First-principles data

Calculations on a free-standing 0.75 nm diameter [111] nanowire of RhSi [P213] (28 atoms per repeat, as Rh14Si14, 300 K, current along the wire) with PBEsol on rescaled r2SCAN geometries (remark: not checked against measurements; partly reconstructed from the ideal cut; gapped, so only thermal carriers conduct and the value is very unsure) yield a ballistic Landauer conductance of 0.252 G₀, a ballistic conductance per unit area of 0.0443 ×10¹⁵ S/m², a ballistic conductance per unit area normalised by its bulk value of 0.432 and a conductivity ratio σ/σ_bulk assuming equal, constant relaxation times of 0.156.
Calculations on a freestanding NW (wire axis ∥ [0001], D = 0.48 nm) of hexagonal molybdenum monophosphide (MoP) [No. 187] (4 atoms per unit cell, composition Mo2P2, T = 300 K, transport along the wire axis) with PBEsol on rescaled r2SCAN geometries (remark: not checked against measurements; partly reconstructed from the ideal cut) yield a Sharvin conductance at a Fermi-level offset of -0.2 eV of 1.86 G₀, a Sharvin conductance at a Fermi-level offset of -0.1 eV of 0.127 G₀, a Sharvin conductance at a Fermi-level offset of +0.1 eV of 0.0576 G₀ and a Sharvin conductance at a Fermi-level offset of +0.2 eV of 0.995 G₀.
Calculations on a free-standing 1.51 nm diameter [110] nanowire of Ag [Fm-3m] (30 atoms per repeat, 300 K, current along the wire) with RPBE on rescaled r2SCAN geometries (remark: not checked against measurements) yield a ballistic Landauer conductance of 22.3 G₀, a ballistic conductance per unit area of 0.920 ×10¹⁵ S/m², a ballistic conductance per unit area normalised by its bulk value of 1.06 and a conductivity ratio σ/σ_bulk assuming equal, constant relaxation times of 0.945.
With PBEsol + non-self-consistent spin-orbit coupling on rescaled r2SCAN geometries, we obtain for a free-standing 0.97 nm diameter [10-10] nanowire of WC [P-6m2] (36 atoms per repeat, as W18C18, 300 K, current along the wire) (remark: not checked against measurements; a slightly lower magnetic state may exist) a Sharvin conductance at a Fermi-level offset of -0.2 eV of 1.98 G₀, a Sharvin conductance at a Fermi-level offset of -0.1 eV of 1.75 G₀, a Sharvin conductance at a Fermi-level offset of +0.1 eV of 2.34 G₀ and a Sharvin conductance at a Fermi-level offset of +0.2 eV of 2.04 G₀.
Calculations on a free-standing 0.95 nm diameter [110] nanowire of TaAs [I41md] (20 atoms per repeat, as Ta10As10, 300 K, current along the wire) with RPBE on rescaled r2SCAN geometries (remark: not checked against measurements; partly reconstructed from the ideal cut; gapped, so only thermal carriers conduct and the value is very unsure) yield a ballistic Landauer conductance of 1.25 G₀, a ballistic conductance per unit area of 0.133 ×10¹⁵ S/m², a ballistic conductance per unit area normalised by its bulk value of 3.06 and a conductivity ratio σ/σ_bulk assuming equal, constant relaxation times of 1.08.
With r2SCAN meta-GGA, we obtain for a freestanding NW (wire axis ∥ [110], D = 0.76 nm) of cubic aluminium (Al) [No. 225] (periodic cell of 8 atoms, current parallel to the wire, at 300 K) (remark: not checked against measurements; another spin state competes) a Sharvin conductance at a Fermi-level offset of -0.2 eV of 9.91 G₀, a Sharvin conductance at a Fermi-level offset of -0.1 eV of 9.44 G₀, a Sharvin conductance at a Fermi-level offset of +0.1 eV of 10.5 G₀ and a Sharvin conductance at a Fermi-level offset of +0.2 eV of 9.88 G₀.
With PBEsol on rescaled r2SCAN geometries, we obtain for a freestanding NW (wire axis ∥ [10-10], D = 1.65 nm) of hexagonal osmium (Os) [No. 194] (periodic cell of 72 atoms, current parallel to the wire, at 300 K) (remark: not checked against measurements; the k-mesh may miscount a channel) a Sharvin conductance at a Fermi-level offset of -0.2 eV of 13.0 G₀, a Sharvin conductance at a Fermi-level offset of -0.1 eV of 13.6 G₀, a Sharvin conductance at a Fermi-level offset of +0.1 eV of 12.0 G₀ and a Sharvin conductance at a Fermi-level offset of +0.2 eV of 13.0 G₀.
With PBEsol + non-self-consistent spin-orbit coupling on rescaled r2SCAN geometries, we obtain for a free-standing 1 nm diameter [100] nanowire of Ir [Fm-3m] (21 atoms per repeat, 300 K, current along the wire) (remark: not checked against measurements) a Sharvin conductance at a Fermi-level offset of -0.2 eV of 9.16 G₀, a Sharvin conductance at a Fermi-level offset of -0.1 eV of 8.34 G₀, a Sharvin conductance at a Fermi-level offset of +0.1 eV of 6.22 G₀ and a Sharvin conductance at a Fermi-level offset of +0.2 eV of 6.43 G₀.
With r2SCAN meta-GGA, we obtain for a freestanding NW (wire axis ∥ [111], D = 1.33 nm) of cubic rhodium aluminide (RhAl) [No. 221] (54 atoms per unit cell, composition Al27Rh27, T = 300 K, transport along the wire axis) (remark: not checked against measurements) a ballistic Landauer conductance of 6.34 G₀, a ballistic conductance per unit area of 0.356 ×10¹⁵ S/m², a ballistic conductance per unit area normalised by its bulk value of 0.850 and a conductivity ratio σ/σ_bulk assuming equal, constant relaxation times of 0.277.
Calculations on a freestanding NW (wire axis ∥ [111], D = 1.25 nm) of cubic platinum (Pt) [No. 225] (periodic cell of 55 atoms, current parallel to the wire, at 300 K) with r2SCAN on rescaled PBEsol geometries (remark: not checked against measurements) yield a Sharvin conductance at a Fermi-level offset of -0.2 eV of 10.1 G₀, a Sharvin conductance at a Fermi-level offset of -0.1 eV of 8.97 G₀, a Sharvin conductance at a Fermi-level offset of +0.1 eV of 8.06 G₀ and a Sharvin conductance at a Fermi-level offset of +0.2 eV of 6.52 G₀.
Calculations on a free-standing 1.21 nm diameter [2-1-10] nanowire of Ru [P63/mmc] (23 atoms per repeat, 300 K, current along the wire) with RPBE on rescaled r2SCAN geometries (remark: not checked against measurements; functionals differ widely on its moments; its moments gain little, and may vanish with more k-points) yield a Sharvin conductance at a Fermi-level offset of -0.2 eV of 19.6 G₀, a Sharvin conductance at a Fermi-level offset of -0.1 eV of 19.5 G₀, a Sharvin conductance at a Fermi-level offset of +0.1 eV of 22.0 G₀ and a Sharvin conductance at a Fermi-level offset of +0.2 eV of 23.1 G₀.
Calculations on a freestanding NW (wire axis ∥ [111], D = 1.31 nm) of cubic scandium trialuminide (Al3Sc) [No. 221] (56 atoms per unit cell, composition Al42Sc14, T = 300 K, transport along the wire axis) with RPBE on rescaled r2SCAN geometries (remark: not checked against measurements) yield a ballistic Landauer conductance of 3.53 G₀, a ballistic conductance per unit area of 0.198 ×10¹⁵ S/m², a ballistic conductance per unit area normalised by its bulk value of 0.370 and a conductivity ratio σ/σ_bulk assuming equal, constant relaxation times of 0.102.
Calculations on a freestanding NW (wire axis ∥ [110], D = 0.95 nm) of cubic PtAl intermetallic [No. 198] (34 atoms per unit cell, composition Al17Pt17, T = 300 K, transport along the wire axis) with RPBE on rescaled r2SCAN geometries (remark: not checked against measurements; partly reconstructed from the ideal cut) yield a Sharvin conductance at a Fermi-level offset of -0.2 eV of 2.50 G₀, a Sharvin conductance at a Fermi-level offset of -0.1 eV of 2.22 G₀, a Sharvin conductance at a Fermi-level offset of +0.1 eV of 2.26 G₀ and a Sharvin conductance at a Fermi-level offset of +0.2 eV of 2.03 G₀.
With r2SCAN on rescaled PBEsol geometries, we obtain for a freestanding NW (wire axis ∥ [111], D = 1.06 nm) of cubic cobalt monoaluminide (CoAl) [No. 221] (38 atoms per unit cell, composition Al19Co19, T = 300 K, transport along the wire axis) (remark: not checked against measurements) a Sharvin conductance at a Fermi-level offset of -0.2 eV of 3.73 G₀, a Sharvin conductance at a Fermi-level offset of -0.1 eV of 4.58 G₀, a Sharvin conductance at a Fermi-level offset of +0.1 eV of 7.01 G₀ and a Sharvin conductance at a Fermi-level offset of +0.2 eV of 7.06 G₀.
With PBEsol + non-self-consistent spin-orbit coupling on rescaled r2SCAN geometries, we obtain for a free-standing 0.47 nm diameter [111] nanowire of Au [Fm-3m] (7 atoms per repeat, 300 K, current along the wire) (remark: not checked against measurements) a ballistic Landauer conductance of 1.03 G₀, a ballistic conductance per unit area of 0.475 ×10¹⁵ S/m², a ballistic conductance per unit area normalised by its bulk value of 0.556 and a conductivity ratio σ/σ_bulk assuming equal, constant relaxation times of 0.0981.
With RPBE on rescaled r2SCAN geometries, we obtain for a freestanding NW (wire axis ∥ [110], D = 1.57 nm) of cubic copper (Cu) [No. 225] (periodic cell of 43 atoms, current parallel to the wire, at 300 K) (remark: not checked against measurements) a ballistic Landauer conductance of 28.1 G₀, a ballistic conductance per unit area of 1.06 ×10¹⁵ S/m², a ballistic conductance per unit area normalised by its bulk value of 0.949 and a conductivity ratio σ/σ_bulk assuming equal, constant relaxation times of 0.882.